First-principles data

wurtzite AlN (space group P6$_3$mc), Al-site Ge paired with Al-site Ga, charge 0, spin 1/2, about Cs symmetry, nucleus: N with 3 Al at 1.86 to 1.90 Å and 1 Ge at 1.97 Å, 1.97 Å from the atom with the most spin, mean of 2 alike
functional: r2SCAN on HSE06 geometries
remark: this charge is never the stable one; in a test radical the isotropic part was over 25% off the all-electron value
isotropic part of the nitrogen-14 hyperfine tensor: 81.6 MHz
¹⁴N anisotropic hyperfine constant b (A∥ = a + 2b): 6.43 MHz

wurtzite GaN (space group P6$_3$mc), F at an interstitial site paired with Ga-site Sn, charge +1, spin 1/2, about C1 symmetry, nucleus: N with 3 Ga at 1.89 to 1.95 Å and 1 F at 2.16 Å, with the most spin
functional: DD-PBE0 on HSE06 geometries
isotropic part of the nitrogen-14 hyperfine tensor: 29.5 MHz
¹⁴N anisotropic hyperfine constant b (A∥ = a + 2b): 38.5 MHz
¹⁴N nuclear quadrupole coupling constant: 3.98 MHz
Voronoi spin population of the atom: 0.793 electrons